First-principles data

Calculations on orthorhombic bismuth gold oxide BiAuO2 (space group Immm) with r2SCANh yield a theoretical VBM–CBM gap of 1.04 eV.